Calculated properties

When the etch step (*O)2SiF2 + HF(g) + HF(g) → (*O)SiF3 + *OH + HF(g) (HF breaking the Si-O back bond, with a second HF as the proton's relay) on α-quartz SiO2(0001) with 9.7 F per nm² (1.44 nm² cell) is calculated with rev-vdW-DF2//r2SCAN+rVV10 (remark: not checked against measurements; a better way to the gas may need less), the desorption energy of the gas-phase product is 0.26 eV.
When the gas-phase reaction Ta(NEt)Cl3 → Ta(NEt)Cl2 + Cl is calculated with ωB97M-V//PBE0-D3(BJ), the bond dissociation enthalpy, ΔH_298 is 470.7 kJ mol⁻¹, the reaction Gibbs energy, Δ_rG, at T = 298 K and p = 1 bar is 428 kJ mol⁻¹, the reaction Gibbs energy, Δ_rG, at T = 500 K and p = 1 bar is 399 kJ mol⁻¹ and the reaction Gibbs energy, Δ_rG, at T = 700 K and p = 1 bar is 370 kJ mol⁻¹.
When the Mn_i defect in c-Si (charge +1, spin 2, about C3v symmetry, nucleus: Mn with 10 Si at 2.40 to 2.78 Å, part of the defect and with the most spin) is calculated with DD-PBE0 on HSE06 geometries (remark: transition-metal guests' couplings missed their lab check; the orbital term is left out, and may be large), the A_iso(⁵⁵Mn) is -89.5 MHz and the ⁵⁵Mn anisotropic hyperfine coupling b (A∥ = a + 2b) is -15.6 MHz.
We ran DFT-r2SCAN on As on C's site next to O on C's site in C (Fd-3m) (charge +1) (remark: such values missed their lab check) and found that its initial-state C 1s core-level binding-energy shift relative to the perfect crystal, averaged over 2 atoms 2.6 Å from the defect center is 0.91 eV, its initial-state C 1s core-level binding-energy shift relative to the perfect crystal, averaged over 2 atoms 2.8 Å from the defect center is 1.02 eV, its mean C 1s BE shift vs. defect-free bulk in the initial-state approximation (2 atoms 3.0 Å from the defect centre, lower-valued of 2 groups at this distance) is 0.72 eV, its mean C 1s BE shift vs. defect-free bulk in the initial-state approximation (3 atoms 3.0 Å from the defect centre, higher-valued of 2 groups at this distance) is 0.81 eV and its initial-state C 1s core-level binding energy shift relative to the pristine crystal for an atom 3.4 Å from the defect center is 0.81 eV.
We ran ωB97M-V/SMD//B3LYP-D4 with no outer waters on [Ni(HO2)(H2O)5]⁺ in aqueous solution (octahedral, triplet, ligand bound by 1 O, protonated at O; ligand, in any protonation state: peroxide) and found that its Ni–O(ligand) Wiberg bond index is 0.28, its smallest Wiberg bond order among the Ni–OH2 bonds is 0.14 and its largest Ni–O(water) Wiberg bond index is 0.16.
When the reaction Si-O + H2 → Si-H + H-O of one molecule with one Si-O bond in porous organosilicate glass (SiCOH) with a CH3:Si ratio of 2:3 (Si27C18O45H54 model) (at one 1.62 Å bond picked as typical, with the attacked Si bonded to 3 O and 1 C, and the leaving O to 2 Si at an angle of 139° to the bond) is calculated with r2SCAN on r2SCAN+rVV10 geometries (remark: the same calculation in r2SCAN+rVV10 missed its lab check on reaction energies; the glass is a bond-switching model), the overall reaction energy from the free gas molecule and guest-free glass to the product (negative if downhill) is 1.33 eV.
When an O atom (bonded to 2 In and 1 Ga; 3.61 Å from the defect) at an O vacancy holding one H (charge +1; as H on metal; the missing O was bonded to 1 In and 2 Ga; nearest metals Ga at 2.1 Å, Ga at 2.5 Å, In at 3.1 Å, Ga at 3.2 Å and Ga at 3.6 Å) in non-crystalline In-Ga oxide of metal composition In:Ga = 2:1 is calculated with HSE06 on r2SCAN geometries (remark: such values missed their lab check; a learned potential made the glass), the ¹⁷O quadrupolar coupling constant C_Q is 6.17 MHz.
When an unsupported (100) film with a thickness of 1.83 nm, made of ZrN (Fm-3m) (8 atomic layers, 300 K, current along [011]) is calculated with PBEsol + non-self-consistent spin-orbit coupling on rescaled r2SCAN geometries (remark: not checked against measurements), the ballistic conductance per width G/W at -0.2 eV relative to the Fermi level is 22.5 G₀/nm, the ballistic conductance per width G/W at -0.1 eV relative to the Fermi level is 23.3 G₀/nm, the ballistic conductance per width G/W at +0.1 eV relative to the Fermi level is 24.2 G₀/nm and the ballistic conductance per width G/W at +0.2 eV relative to the Fermi level is 25.6 G₀/nm.
When FC6H4NH2 adsorbed on amorphous Si3N4 with surface densities of 4.3 NH2 and 4.3 NH per nm² (1.16 nm² cell) is calculated with transition-state theory on optB88-vdW//r2SCAN+rVV10 (remark: not checked against measurements; one patch of a glass that a learned potential made; the reference surface relaxed to a lower form; the slab has a lower form), the Arrhenius activation energy of molecular desorption at 250 °C is 0.90 eV, the log10[k_des,mol (s⁻¹)] at 150 °C is 6.8, the log10[k_des,mol (s⁻¹)] at 250 °C is 8.9, the log10[k_des,mol (s⁻¹)] at 350 °C is 10.3 and the log10[k_des,mol (s⁻¹)] at 450 °C is 11.3.
When an O atom (bonded to 2 In and 1 Ga; 2.61 Å from the defect) at interstitial H (charge -1; as H on metal; nearest metals Zn at 1.8 Å, In at 1.9 Å, Zn at 2.5 Å, Ga at 2.8 Å and In at 3.1 Å) in low-density non-crystalline InGaZnO4 (mass density 5.53 g/cm³) is calculated with DFT-r2SCAN (remark: such values missed their lab check; a learned potential made the glass; usually not the lowest form at this charge), the ¹⁷O quadrupolar coupling constant C_Q is 3.49 MHz and the quadrupolar asymmetry parameter η_Q is 0.84.
When the reaction Cl* + H* → HCl(g) (recombinative desorption) at the two atoms of one dimer (Si-Cl and Si-H) on hydrogen-covered Si(001)-(2×1) surface, apart from the reaction site, with one gallium atom in the nearest equivalent top-layer site that has no bond to the reaction site (no H on Ga, 2.36 nm² cell) is calculated with HSE06-D3(BJ)//r2SCAN+rVV10 (remark: r2SCAN+rVV10 missed its lab check on barriers; the saddle may be that of another motion), the barrier height is 2.71 eV, the reverse barrier from the adsorbed products is 0.02 eV and the max(E_j − E_i) over all states i and later states j of the reaction path, including the desorbed state is 2.99 eV.
We ran binary-encounter-Bethe (BEB) theory on Hartree-Fock orbitals with an ωB97M-V threshold on gaseous YCl2(NHMe) (name: dichloro(methylamido)yttrium) (remark: not checked against measurements; Hartree-Fock's electronic state may differ from DFT's) and found that its σ_max (total electron-impact ionization) is 15.5 Å² and its electron impact energy at maximum σ_ion is 72 eV.
When pseudomorphic Re on Ir(100) is calculated with r2SCAN+rVV10 (remark: this method missed its lab check on wetting), the formation energy per atom of monolayer 1 relative to the unstrained bulk metal (negative = wetting) is 0.34 eV, the layer 2 addition energy per atom, relative to the equilibrium bulk metal is -0.03 eV, the layer 3 addition energy per atom, relative to the equilibrium bulk metal is -0.03 eV, the difference in surface energy between the 1 ML-covered and clean substrate, film atoms referenced to the bulk metal is 0.74 J/m^2, the E_b(1 ML) = (E_slab + N E_atom − E_ML/slab)/N is 7.62 eV and the energy change per atom on swapping the first monolayer with the substrate's outermost layer is -1.00 eV.
When orthorhombic BaNi2P4 (r2SCAN structure, axes a < b < c) is calculated with DFT-HSE06, the Sharvin conductance per unit area through the (001) plane is 0.192 ×10¹⁵ S/m², the Sharvin conductance per unit area through the (100) plane is 0.209 ×10¹⁵ S/m², the Sharvin conductance per unit area through the (010) plane is 0.335 ×10¹⁵ S/m², the Sharvin conductance per unit area through the (110) plane is 0.279 ×10¹⁵ S/m², the Sharvin conductance per unit area through the (101) plane is 0.226 ×10¹⁵ S/m² and the Sharvin conductance per unit area through the (011) plane is 0.308 ×10¹⁵ S/m².
When F migration by the interstitial mechanism in MgO (Fm-3m) (path: the lowest for long-range travel, charge -1) is calculated with DFT-r2SCAN (remark: not checked against measurements), the lowest principal value of the migration dipole tensor, P_saddle − ⟨P_ground⟩ with the ground state averaged over its orientations (positive when it dilates the lattice) is -13.7 eV, the intermediate principal component of the activation elastic dipole, saddle point minus orientation-averaged ground state (positive if it expands the crystal) is 5.2 eV and the max. principal value of the migration dipole tensor, transition state minus orientational average of the ground state (> 0 for expansion) is 15.4 eV.
When C_O–V_O in alpha-Al2O3 (charge +2, atom: Al with 4 O at 1.80 to 2.09 Å and 1 C at 1.96 Å, 2.0 Å from the defect) is calculated with r2SCAN ΔSCF (remark: such values missed their lab check, which had only other elements), the Al 2p BE shift vs. pristine crystal is 0.13 eV, the initial-state Al 2p binding-energy shift with respect to the pristine crystal is 0.38 eV and the final-state contribution to the Al 2p core-level shift relative to the perfect crystal is -0.25 eV.
When the aqueous equilibrium [MoO2(C3H2O4)(OH)(H2O)]⁻ ⇌ [MoO3(C3H2O4)(H2O)]²⁻ + H⁺ (ligand, in any protonation state: malonate) is calculated with PBE0-D3(BJ)/SMD//B3LYP-D4 with no outer waters and a literature proton hydration energy (remark: the same calculation in ωB97M-V/SMD missed its lab check; the method's mean absolute error on like measurements is 4.1 log units), the −log K_a at 25 °C is 7.5.
When the reaction SiHCl3(g) → SiHCl2* + Cl* (dissociative adsorption) at two neighbouring atoms of a step's edge (bare Si and bare Si) on 4H-polytype SiC, (000-1) surface with bilayer steps, remaining dangling bonds terminated by H (2.62 nm² cell) is calculated with transition-state theory on rev-vdW-DF2//r2SCAN+rVV10 (remark: r2SCAN+rVV10 missed its lab check on barriers; a lower path may exist; a spin crossing wasn't calculated; its electronic state is in doubt), the log10 of the rate coefficient in s⁻¹ for crossing the barrier out of the adsorbed state at 1100 °C is 12.2.
We ran r2SCAN+rVV10 on the reaction Cl* + SiH3* → SiH3Cl (ligand's removal by a reducing agent's fragment; following SiH3Cl → SiH3* + Cl*; the grafted Si is bonded to three Ru of the surface) on bare Ru(0001) (1.01 nm² cell) (remark: other bonds change too) and found that its transition-state interatomic distance of the H–Ru bond broken in the reaction, larger of two values is 1.80 Å and its lower bound on the size of the imaginary frequency along the reaction coordinate at the TS is 175 cm^-1.
We ran harmonic transition-state theory on rev-vdW-DF2 on dissociation of adsorbed cyclo[CH(O)CHCHCHCHCHCHCH] into cyclo[C(O)CHCHCHCHCHCHCH]* and H* on Cu(111) (remark: this method missed its lab check on barriers) and found that its log10 of the rate constant of the forward reaction in s⁻¹ at 200 °C is 8.0, its log10 of the rate constant of the forward reaction in s⁻¹ at 300 °C is 9.0, its log10 of the rate constant of the forward reaction in s⁻¹ at 400 °C is 9.7 and its common logarithm of the rate constant of the back reaction in s⁻¹ per site, at 300 °C and unit coverages is 3.1.
When the gas-phase reaction MoCl(NMe2)4 → Mo(NMe2)4 + Cl is calculated with PBE0-D3(BJ), the length of the Mo-Cl bond to the dissociating ligand before dissociation is 2.481 Å, the sum of Wiberg-Mayer bond orders to the leaving ligand is 0.49, the relaxed stretching force constant of the bond being broken is 98 N/m, the Σq_Bader over the atoms of the leaving ligand, reactant state is -0.69 e and the vertical bond dissociation energy, electronic energy only is 410 kJ mol⁻¹.
When the dissociation of gaseous MoF into Mo and F atoms is calculated with r2SCAN-D4//ωB97X-D3(BJ) (remark: not checked against measurements), the BDE at 0 K is 4.82 eV.
When the isolated neutral Ge–Rh diatomic system (lowest electronic state found, relative to the separate atoms) is calculated with scalar-relativistic MP2 (remark: not checked against measurements), the interaction energy at a separation of 0.9 Å is 247.6 eV, the interaction energy at a separation of 1 Å is 156.0 eV, the interaction energy at a separation of 1.1 Å is 96.02 eV, the interaction energy at a separation of 1.2 Å is 57.60 eV, the interaction energy at a separation of 1.3 Å is 33.50 eV and the interaction energy at a separation of 1.4 Å is 18.36 eV.
We ran LAK on r2SCAN geometries on a Ga atom (bonded to 6 O; to 5 O without the defect; 3.80 Å from the defect) at an O vacancy holding one H (charge +1; as H on metal; the missing O was bonded to 1 In, 1 Ga and 1 Zn; nearest metals Ga at 1.8 Å, In at 2.1 Å, Zn at 2.5 Å, Ga at 2.8 Å and Zn at 3.4 Å) in amorphous In-Ga-Zn oxide (In:Ga:Zn = 1:2:1) (remark: such values missed their lab check; a learned potential made the glass) and found that its ⁷¹Ga NMR quadrupolar coupling parameter C_Q is 4.4 MHz.